DFT results

compound & space group & case & functional & lowest q = 0 optical phonon frequency ν_opt (minus sign if imaginary) [cm⁻¹] \\
\hline
InSc6B2Sb & P4/mmm, no. 123 & - & PET-OMAD-S (machine-learned potential) & 84.86 \\
Zn4MgCaAs4 & P2/m, no. 10 & sheared by +0.75% between the [100] and [010] axes & DFT (PBEsol) & 59.60 \\